Computed values

[DFT (PBEsol)] H-doped Σ7 (321)[-111] symmetric tilt grain boundary in fcc Ir, solute coverage of one atom per 0.83 nm² (remark: the same calculation in r2SCAN missed its lab check): segregation energy from an interstitial site in bulk Ir (negative if bound) (most stable site) = -0.71 eV